| Compound | Space group | Case | Functional | Remark | Result |
|---|---|---|---|---|---|
| Ir5Rh4 | I4/mmm | (100) surface, 16.1 Å film | HSE06 | doubtful: it includes the strain energy of another functional's geometry | surface energy 2.86 J m-2 |
| In3Ga2As2Sb3 | I-4m2, #119 | (100) face, 8.7 Å film | PBEsol | - | electron affinity 4.18 eV |